First-principles data

## Hf2VSi2 [P4/mbm, tetragonal]
r²SCAN results
largest atomic moment: 1.03 μB
magnetisation: 0.00 T
size of the spin polarisation at Fermi level: 0.00 %
lead of parallel spins over the best other order: -30 meV per magnetic atom

## FeIrTa2O8 [Cmm2, orthorhombic]
r2SCAN+U results
remark: the magnetic order is undecided
largest atomic moment: 3.96 μB
magnetisation: 0.09 T
size of the spin polarisation at Fermi level: 96 %
lead of parallel spins over the best other order: -53 meV per magnetic atom

## CuNb2O6 [Immm]
r2SCAN+U results
largest atomic moment: 0.69 μB
magnetisation: 0.00 T
lead of parallel spins over the best other order: -6.6 meV per magnetic atom

## CoNi4BiSb4 [Cmcm]
r²SCAN results
largest atomic moment: 0.84 μB
magnetisation: 0.00 T
size of the spin polarisation at Fermi level: 0.00 %
lead of parallel spins over the best other order: -10 meV per magnetic atom

## Cu2CoSiO4 [Pmn21]
r2SCAN+U results
largest atomic moment: 2.50 μB
magnetisation: 0.00 T
lead of parallel spins over the best other order: -2 meV per magnetic atom

## NiTe2 [Pa-3, cubic]
r²SCAN results
largest atomic moment: 0.84 μB
magnetisation: 0.00 T
size of the spin polarisation at Fermi level: 0.00 %
lead of parallel spins over the best other order: -31 meV per magnetic atom

## KPb14RuO16 [P4mm, tetragonal]
r2SCAN+rVV10 results
remark: the magnetic order is undecided
largest atomic moment: 1.65 μB
magnetisation: 0.06 T

## Ti8O13 [R-3, rhombohedral]
r2SCAN+U results
largest atomic moment: 0.63 μB
magnetisation: 0.00 T
lead of parallel spins over the best other order: -7 meV per magnetic atom